First-principles data

crystal; symmetry; method; remark; elongation of the equilibrium crystal habit; flatness of the equilibrium crystal habit; percentage of total facet area from the dominant form in the equilibrium morphology [%]; mean surface energy of the equilibrium morphology [J/m2]; 5 nm particle formation energy [eV per atom]; sphericity (Wulff construction)
Sc5C2Br9; P-1; r2SCAN; with most of the surface rearranged; 2.16; 1.03; 32; 0.142; -1.585; 0.80
As3Ti5; Pnma, orthorhombic; r2SCAN+rVV10; -; 1.09; 1.08; 26; 1.719; -0.790; 0.95